Simulation summary

Formula, Case, Functional, Remark, Intensity-weighted band center in the harmonic approximation [cm⁻¹]
Si(110) surface with all other sites capped by H, "band of the antisymmetric deformation of GeH3 bonded to Si (2 modes per cell) at the reacting site after the step GeH4(g) → GeH3* + H* (at two bonded surface atoms (bare Si and bare Si)), 1.3 nm² cell", rev-vdW-DF2, the product may have lower forms, 846